DFT results

| Compound | System | Functional | Remark | Size of the quadrupole coupling C_Q of ⁶⁷Zn (mean over 9 sites where that is Zn) [MHz] | Size of the quadrupole coupling C_Q of ⁶⁷Zn (lowest of 9 sites where that is Zn) [MHz] | Size of the quadrupole coupling C_Q of ⁶⁷Zn (highest of 9 sites where that is Zn) [MHz] | Scatter (1σ) of the size of the quadrupole coupling C_Q of ⁶⁷Zn (over 9 sites where that is Zn) [MHz] | Size of the quadrupole coupling C_Q of ⁷¹Ga (mean over 10 sites where that is Ga) [MHz] | Size of the quadrupole coupling C_Q of ⁷¹Ga (lowest of 10 sites where that is Ga) [MHz] |
|---|---|---|---|---|---|---|---|---|---|
| amorphous InGaZnO4 cooled from the melt at 3 K/ps | nearest metal to an H on metal at an O vacancy holding one H (charge +1) | r²SCAN | such values missed their lab check; a learned potential made the glass; some sites include a lasting rearrangement of the glass | 22.4 | 9.8 | 29.7 | 6.1 | 16.1 | 10.0 |